DFT results

r²SCAN+rVV10 run on tetragonal (P42/nmc) HfO2 doped with 37.5 at.% Sn (cation basis), relaxed lattice parameters and positions (zero stress), one Hf20Sn12O64 SQS, no configurational averaging (remark: not checked against measurements; the tetragonal cell is distorted, and is tetragonal only on average) finished: computed bandgap (counting any defect levels) = 3.62 eV